Computed values

DFT-r2SCAN gives monoclinic Ca$_2$Ni$_2$Zn [C2/c] an average Ca Bader charge of 1.28 e, an average Ni Bader charge of -1.01 e and an average Zn Bader charge of -0.53 e.

DFT-r2SCAN predicts that monoclinic Li$_2$P$_2$Se$_6$ [C2/m] has an average Li Bader charge of 0.90 e, an average P Bader charge of 0.50 e and an average Se Bader charge of -0.47 e.

r²SCAN+rVV10 predicts that monoclinic Sr$_6$AsP$_2$I$_3$ [C2/m] has an average Sr Bader charge of 1.45 e, an average As Bader charge of -2.02 e, an average P Bader charge of -2.05 e and an average I Bader charge of -0.86 e.

DFT-r2SCAN gives orthorhombic Y$_4$N$_3$F [Cmmm] an average Y Bader charge of 1.78 e, an average N Bader charge of -2.06 e and an average F Bader charge of -0.93 e.

r²SCAN+rVV10 predicts that hexagonal KCe$_2$Se$_3$ [P6$_3$/mmc] has an average K Bader charge of 0.80 e, an average Ce Bader charge of 1.66 e and an average Se Bader charge of -1.37 e.

DFT-r2SCAN gives hexagonal LaY$_2$Ni$_6$ [P6/mmm] an average La Bader charge of 1.41 e, an average Y Bader charge of 1.71 e and an average Ni Bader charge of -0.81 e.

r²SCAN+U gives orthorhombic ZnNiPtO$_4$ [Imma] an average Zn Bader charge of 1.33 e, an average Ni Bader charge of 1.33 e, an average Pt Bader charge of 1.59 e and an average O Bader charge of -1.06 e.

r²SCAN+rVV10 gives monoclinic C$_{15}$H$_{20}$Cl$_2$NRh [P2$_1$/m] an average N Bader charge of -1.29 e, an average H Bader charge of 0.06 e, an average Rh Bader charge of 0.81 e, an average C Bader charge of 0.04 e and an average Cl Bader charge of -0.63 e.